DFT results

FeLa3 (Cmcm, no. 63) by r2SCAN meta-GGA → NN La–Fe separation 2.97 angstrom
SrMoP2O8 (P-1, no. 2) by r2SCAN+U → B/G 1.89, speed of longitudinal sound waves 4.42 km s⁻¹, shear-wave speed cs 2.46 km s⁻¹, average elastic wave velocity vm 2.74 km s⁻¹, characteristic Debye temperature Θ 342 K, minimal lattice thermal conductivity (k_min) 0.91 W m⁻¹ K⁻¹